Calculated properties

formula, space group, theory, Δn (HSE06), refractive index from the HSE06 hybrid functional
La₂Ti₄O₁₁, P6₃, "HSE06, on the structure from r²SCAN, of the electrons alone, at long wavelengths", 0.044, 2.319
Ti₄Sn₅O₁₈, P321, "HSE06, on the structure from r²SCAN, of the electrons alone, at long wavelengths", 0.044, 2.195
BeCdZn₂P₄, Pc, "HSE06, on the structure from r²SCAN, of the electrons alone, at long wavelengths", 0.443, 3.485
ordered Sn₀.₇₅Ge₀.₂₅O, R3, "HSE06, on the structure from r²SCAN+rVV10, of the electrons alone, at long wavelengths", 0.139, 2.576
TeSeO₄, P2₁, "HSE06, on the structure from r²SCAN+rVV10, of the electrons alone, at long wavelengths", 0.215, 2.129
ReTeSe, F-43m, "HSE06, on the structure from r²SCAN+rVV10, of the electrons alone, at long wavelengths", 0.000, 3.854
Sc₂Zr₈Ir₉AuSb₁₀, Cm, "HSE06, on the structure from r²SCAN+rVV10, of the electrons alone, at long wavelengths", 0.011, 3.733
SbAsTe₂S, P3m1, "HSE06, on the structure from r²SCAN+rVV10, of the electrons alone, at long wavelengths", 1.755, 4.821